When SiC7 (space group P-43m, cubic) is calculated with revTPSS (remark: doubtful: it includes the strain energy of another functional's geometry), the mixing enthalpy (reference states: Si and C, both in space group Fd-3m) is 397.4 meV/atom.